First-principles data

Cr2SiB2 (Cmmm) by DFT (r2SCAN) => formation energy -0.3 eV/atom